Simulation summary

With r2SCAN+rVV10, we obtain for Fe1 Ni2 O3 [P-3m1, #164] (+1.6% biaxial strain in the (10-10) plane) (remark: not the ground state) an average DOS within approximately ±0.2 eV of the Fermi level of 0.436 states/eV per atom, a spin polarization around the Fermi energy of -100 % and a maximum local spin moment of 3.737 Bohr magnetons. Calculations on iron difluoride (FeF2) [P42/mnm, #136] with PBE yield an average DOS within approximately ±0.2 eV of the Fermi level of 0.470 states/eV per atom, a spin polarization around the Fermi energy of -100 % and a maximum local spin moment of 3.430 Bohr magnetons. As measured, it has an ordered moment of 4 μB (for Fe, 23 K). With SCAN, we obtain for TaNbRu6 [P4/mmm] (-1.5% uniaxial strain along [100]) an average DOS within approximately ±0.2 eV of the Fermi level of 1.114 states/eV per atom. With PBE, we obtain for KGdMo2O6 [P4/mmm] (remark: doubtful) an average DOS within approximately ±0.2 eV of the Fermi level of 0.654 states/eV per atom and a spin polarization around the Fermi energy of -48.21 %. Calculations on C1 Hf1 N4 Nb3 Zr1 [Imm2, #44] (-1% biaxial strain in the (001) plane) with LDA yield an average DOS within approximately ±0.2 eV of the Fermi level of 0.408 states/eV per atom. With LDA (VWN), we obtain for I2 P2 Ti1 W1 [P-6m2, #187] an average DOS within approximately ±0.2 eV of the Fermi level of 1.418 states/eV per atom. With LDA (VWN), we obtain for Cu1 La1 Mn1 [Imma, #74] (remark: not the ground state) an average DOS within approximately ±0.2 eV of the Fermi level of 1.381 states/eV per atom, a spin polarization around the Fermi energy of -47.19 % and a maximum local spin moment of 2.835 Bohr magnetons. With PBE, we obtain for ordered Sn0.5Ge0.5 [R3m, #160] (+2% biaxial strain in the (0001) plane) an average DOS within approximately ±0.2 eV of the Fermi level of 0.152 states/eV per atom. With PBEsol, we obtain for Al2 Cu1 Pt1 [P2/m, #10] (+1.5% biaxial strain in the (001) plane) an average DOS within approximately ±0.2 eV of the Fermi level of 0.328 states/eV per atom, a Fermi velocity averaged over the Fermi surface of 7.348 10⁵ m/s, a strain energy Es of 5.211 meV/atom and a mean biaxial stress (tension positive) of 3.988 GPa. With LDA, we obtain for δ-tungsten mononitride (+1% biaxial strain in the (0001) plane) an average DOS within approximately ±0.2 eV of the Fermi level of 0.479 states/eV per atom, a Fermi velocity averaged over the Fermi surface of 7.391 10⁵ m/s, a strain energy Es of 4.486 meV/atom and a mean biaxial stress (tension positive) of 6.904 GPa. Calculations on Ni1 Si4 V1 [R-3m, #166] (on the lattice of TiNiSi4) with PBE yield an average DOS within approximately ±0.2 eV of the Fermi level of 0.547 states/eV per atom. With LAK, we obtain for gallium(III) antimonide (GaSb) [I-4m2, #119] (-2.25% uniaxial strain along [110]) an average DOS within approximately ±0.2 eV of the Fermi level of 0.395 states/eV per atom, a Fermi velocity averaged over the Fermi surface of 11.75 10⁵ m/s and a uniaxial stress (tension positive) of -1.908 GPa.